With r2SCAN, we obtain for HoScO3 in Pnma a shear modulus of 90 GPa and a Young's modulus of 232 GPa.

With phonons alone in r²SCAN, at 300 K, we obtain for La2GaAs in Cmcm a mean free path of electrons at 300 K in r2SCAN, with any correction for spin-orbit coupling of 4.8 nm and a phonon-limited resistivity at 300 K in r2SCAN, with any correction for spin-orbit coupling of 88.60 μΩ cm.

Calculations on Ca2V2O7 in P-1 with GW (G0W0 from r²SCAN) yield a calculated band gap of 5.80 eV.

With r2SCAN, we obtain for MgZn2Se3 in Cc a net magnetic moment of 0.00 μB/atom.

Calculations on MgInF5 in C2/c (temperature: 300) with Boltzmann equation in PET-MAD, on a structure that the potential relaxed and DFT didn't yield a mean lattice thermal conductivity at 300 K by the Boltzmann equation in a learned potential of 3.01 W/(m K), a lattice thermal conductivity in its best direction at 300 K by the Boltzmann equation in a learned potential of 4.34 W/(m K), a lattice thermal conductivity in its worst direction at 300 K by the Boltzmann equation in a learned potential of 2.16 W/(m K), a ratio of the best direction's lattice thermal conductivity to the worst's at 300 K by the Boltzmann equation in a learned potential of 2.00, a mean lattice thermal conductivity with one isotope of each element at 300 K by the Boltzmann equation in a learned potential of 3.02 W/(m K) and a mean width of the phonons, as a share of their frequency, at 300 K by the Boltzmann equation in a learned potential of 4.59 %.

With HSE06, we obtain for Ag6(PF6)F6 in R-3 a calculated band gap of 0.00 eV.

With r²SCAN+U, we obtain for LaGd2CuO6 in P-1 a lowest optical vibration at Γ of 83 cm⁻¹.

With r2SCAN, we obtain for Ba8Bi10O27 in R-3 a volume of 16.7 Å³/atom.

With HSEsol, we obtain for Cu2AlBS4 in I-4 a static dielectric constant of 7.8.

With r²SCAN with the coupling to phonons, we obtain for Rh3In2S2 in R-3m a Sommerfeld coefficient γ in r2SCAN, with any correction for spin-orbit coupling of 10.89 mJ/(mol K²).

With r2SCAN, we obtain for InAlSeS2 in Cc a bulk modulus of 31 GPa.

With r²SCAN with spin-orbit coupling, we obtain for In2GeS in P-4m2 an inversion energy by r2SCAN (negative if inverted) of 0.15 eV.

With HSE06 with spin-orbit coupling where it matters, over all directions, we obtain for Ga5P3Se3 in Cc (carriers: electrons) a mean electron effective mass of 0.46 m_e.

Calculations on Cu2GaAlTe4 in I-4 (temperature: 600, bands: hse06, carriers: electrons, doping: 19) with phonons at Γ and the response to a field (r²SCAN+rVV10) yield a static permittivity, as AMSET was given it of 11.6 and a polar phonon's effective energy of 29 meV.

Calculations on MnCoGe in P63mc with r²SCAN+DMFT at 600 K with a fixed double counting, paramagnetic, with an assumed rate for phonons yield a resistivity at 600 K by DMFT of 151 μΩ cm and a paramagnet's Seebeck coefficient at 600 K by DMFT of 19 μV/K.

With r²SCAN with independent particles and r²SCAN's gap, at long wavelengths, we obtain for CuAlGeS4 in I-4 (gap: own, wavelength: 193, thickness: 500) a long-wave refractive index by independent particles of 2.57 and a long-wave birefringence by independent particles of 0.018.

Calculations on HfMo2(100) surface in Fd-3m with r2SCAN yield a work function of 3.79 eV.

With r²SCANh, of the electrons alone, at long wavelengths, we obtain for Li3Sb2(BO3)3 in P21/c a birefringence of 0.154 and a refractive index of 1.843.

Calculations on Ag3TeSe in R32 with Boltzmann equation in r²SCAN yield a mean width of the phonons, as a share of their frequency, at 300 K by the Boltzmann equation in r2SCAN of 12.02 %.

With r²SCAN+rVV10, we obtain for Y3Zr2Sb3 in P63/mcm a density of 6.76 g/cm³, an energy above competing phases of 31 meV/atom, a cohesive energy of 5.22 eV/atom and a states at Fermi level of 0.52 per eV per atom.

With r2SCAN, we obtain for DyZrSn in I4/mmm a shear modulus of 41 GPa and a Young's modulus of 105 GPa.

With r²SCAN+DMFT at 600 K with no U on the anions, paramagnetic, from the conductivity under 0.5 eV, we obtain for Ti2GaN in P63/mmc a plasma energy of the conductivity under 0.5 eV by DMFT of 3.94 eV.

With AMSET without the carriers' screening of phonons (r²SCAN's bands fitted to HSE06's, with spin-orbit coupling), we obtain for ZnCN2 in I-42d a share of polar phonons in the pure crystal's scattering of holes at 600 K of 93 %, a ratio of the best axis's peak power factor with holes at 600 K by AMSET to the worst axis's at that doping of 4.3, a peak power factor with holes at 600 K by AMSET along the best axis of 12.1 μW/(cm K²), a conductivity with 10¹⁹ holes per cm³ at 600 K by AMSET of 2 S/cm and a mobility with 10¹⁹ holes per cm³ at 600 K by AMSET of 1 cm²/(V s).

Calculations on La4P3Se in Cmmm with phonons alone in r²SCAN, at 300 K yield a mean free path of electrons at 300 K in r2SCAN, with any correction for spin-orbit coupling of 13.3 nm and a phonon-limited resistivity at 300 K in r2SCAN, with any correction for spin-orbit coupling of 22.97 μΩ cm.